Computed values

[r2SCAN] NaNbNi2Sb2 (space group I-42d): magnetization M = 0.00 Bohr magnetons per atom
[r2SCAN] Hf3Rh3Ge2Sb (space group P-62m): magnetization M = 0.00 Bohr magnetons per atom
[r2SCAN+rVV10] GdS (gadolinium monosulfide) (space group Fm3̄m): magnetization M = 0.00 Bohr magnetons per atom
[r2SCAN] Re3BC (space group P63mc): magnetization M = 0.00 Bohr magnetons per atom